First-principles data

| crystal | case | theory | remark | result |
|---|---|---|---|---|
| amorphous SiO₂ film surface with an areal OH density of 4.1/nm² | HfCl4 adsorbed on a full inhibitor layer of butylphosphonic acid (bound by BuPO3H2 + OH* → PC4H10O3* + H2O; 3.4 per nm²), less one molecule per cell,, 1.45 nm² surface unit cell | optB88-vdW//r2SCAN+rVV10 | not checked against measurements; one patch of a glass that a learned potential made; the slab has a lower form | molecular E_ads, negative for exothermic adsorption -2.47 eV |
| low-density amorphous InGaZnO₄ (5.24 g/cm³) | Zn atom (with a share of the trapped electrons; neighbours O at 1.99, 2.03 and 2.12 Å; nearest metal Ga at 2.46 Å; 4.63 Å from the defect) at interstitial H (charge -1; as a hydroxyl; nearest metals In at 2.6 Å, In at 2.6 Å, Ga at 2.7 Å, Ga at 2.8 Å and In at 2.8 Å) | HSE06 on r2SCAN geometries | such values missed their lab check; a learned potential made the glass; metals trap two of the electrons, and in HSE06 such forms are almost never as stable as charge +1 | C_Q (e²qQ/h) of ⁶⁷Zn 22.1 MHz; quadrupolar asymmetry parameter ηQ 0.33 |